compound	symmetry	theory	remark	EDL capacitance calculated with the RPBE functional [μF/cm²]	potential of zero charge (RPBE) [V]
rhombohedral CuGePTe	R3m	RPBE	on (01−12)	13.4	0.27
orthorhombic Ag2PtS	Cmcm	RPBE	on (110)	13.1	-0.69
Pd5B2	C2/c	RPBE	on (100)	17.7	-0.20
orthorhombic MoGe2	-	RPBE	on (102)	15.4	-0.43
hexagonal BiIn2	P6_3/mmc	RPBE	on (11−20)	17.5	-0.93
orthorhombic BiTl2Te3	Immm	RPBE	on (001)	14.9	-0.19
orthorhombic GaAu	Pnma	RPBE	on (011)	16.5	-0.55
BiIn4Te3	I4/mmm	RPBE	on (100)	14.3	-0.48
cubic Co3Fe5	Im-3m	RPBE	on (110)	23.1	-0.18
Pd13S2	P-1	RPBE	on (001)	14.3	0.11
rhombohedral Pd3S2	R32	RPBE	on (10−14)	13.2	0.42
rhombohedral Ge3Te4	R-3m	RPBE	on (0001)	13.3	-0.05
VNi5Cu2	I4/mmm	RPBE	on (001)	16.8	-0.39
triclinic Ag17Cu23	P1	RPBE	on (001)	17.8	-0.35
monoclinic CuSbTe	C2/m	RPBE	on (100)	10.9	-0.91
orthorhombic PtGe2	Pnnm	RPBE	on (101)	14.0	-0.33
triclinic Pd13Ge2	P-1	RPBE	on (11−2)	15.4	0.17
tetragonal Au3Pd	I4/mmm	RPBE	on (112)	13.5	0.38
tetragonal Sn6Ru4Ba	I-42m	RPBE	on (211)	17.1	-1.23
cubic Sn3Ni20B6	Fm-3m	RPBE	on (111)	16.7	-0.11
cubic PtBiSe	P2_13	RPBE	on (100)	15.0	-0.41